r2SCAN on HSE06 geometries predicts that Ca on Ga's site next to N on O's site in β-Ga2O3 [C2/m] (charge +3, spin 1/2, on the O site with 3 Ga at a mean 1.91 Å and the Ga site with 6 O at a mean 2.00 Å, about C1 symmetry, nucleus: Ga with 4 O at 1.78 to 2.02 Å, 2.76 Å from the atom with the most spin) (remark: the isotropic part lacks core polarization; in a test radical the isotropic part was over 25% off the all-electron value) has an A$_{iso}$(⁶⁹Ga) of 62.9 MHz and a ⁶⁹Ga anisotropic hyperfine parameter b (A∥ = a + 2b) of 6.22 MHz.
HSE06 gives an Ag substitutional on Ga in hexagonal gallium(III) nitride (charge 0, spin 1, about Cs symmetry, nucleus: Ga with 4 N at 1.92 to 1.96 Å, 3.86 Å from the atom with the most spin, mean of 2 alike) (remark: the isotropic part lacks core polarization) an A$_{iso}$(⁶⁹Ga) of -11.8 MHz and a ⁶⁹Ga anisotropic hyperfine parameter b (A∥ = a + 2b) of 1.22 MHz.
DD-PBE0 on HSE06 geometries gives C on As's site next to Ga on As's site in zinc-blende GaAs [F-43m] (charge 0, spin 1/2, about Cs symmetry, nucleus: Ga with 3 As at 2.41 to 2.48 Å and 1 Ga at 2.52 Å, 2.52 Å from the atom with the most spin, mean of 2 alike) (remark: probably depends on the cell's size; the isotropic part lacks core polarization) an A$_{iso}$(⁶⁹Ga) of 150 MHz and a ⁶⁹Ga anisotropic hyperfine parameter b (A∥ = a + 2b) of 37.6 MHz.